Computed values

Ba2NiBiN (P4/mmm); r2SCAN+rVV10; Ni–N nearest-neighbor distance: 1.77 Å; Ba–N nearest-neighbor distance: 3.04 Å; Ba–Bi nearest-neighbor distance: 3.52 Å
Er<sub>2</sub>B<sub>2</sub>O<sub>5</sub>Cl<sub>2</sub> (Pbam, No. 55); DFT-r2SCAN; B–O nearest-neighbor distance: 1.34 Å; Er–O nearest-neighbor distance: 2.15 Å; Er–Cl nearest-neighbor distance: 2.63 Å
RhIr<sub>2</sub>Sn<sub>4</sub> (R-3m, No. 166); DFT-r2SCAN; Ir–Sn nearest-neighbor distance: 2.63 Å; Rh–Sn nearest-neighbor distance: 2.73 Å
PdSnSe<sub>2</sub> (Pmn2<sub>1</sub>, No. 31); DFT-r2SCAN; Pd–Se nearest-neighbor distance: 2.44 Å; Pd–Sn nearest-neighbor distance: 2.79 Å
Sr<sub>6</sub>GaAl<sub>2</sub> (Immm, No. 71); DFT-r2SCAN; Al–Al nearest-neighbor distance: 2.59 Å; Sr–Al nearest-neighbor distance: 3.35 Å; Sr–Ga nearest-neighbor distance: 3.47 Å
CoGaWO<sub>6</sub> (P4<sub>2</sub>nm, No. 102); r2SCAN+U; Co–O nearest-neighbor distance: 1.90 Å; W–O nearest-neighbor distance: 1.90 Å; Ga–O nearest-neighbor distance: 1.93 Å
SnIrSe<sub>3</sub> (P2<sub>1</sub>/m, No. 11); r2SCAN+rVV10; Ir–Se nearest-neighbor distance: 2.50 Å; Sn–Se nearest-neighbor distance: 2.66 Å
SrPd<sub>4</sub>Sn<sub>4</sub> (I4/m, No. 87); DFT-r2SCAN; Pd–Sn nearest-neighbor distance: 2.62 Å; Sr–Pd nearest-neighbor distance: 3.35 Å